Zn_Hf point defect close to the interface of amorphous HfO₂ on amorphous InGaZn₄O₇, a-HfO₂ side, 1.7 Å from interface 1, site with 7 O nearest neighbors / DFT-HSE06 (remark: one site in one model; the glass itself may hold the carrier; includes a wider rearrangement of the stack; this method missed its lab check; includes rebonding) / vertical CTL (-1 → -2) referenced to the VBM of a-InGaZn₄O₇ 2.24 eV / reorganisation energy released in charge state -2 after vertical charge transition from -1 1.40 eV / 1D configuration coordinate offset ΔQ, charge states -1/-2 12.5 amu^½ Å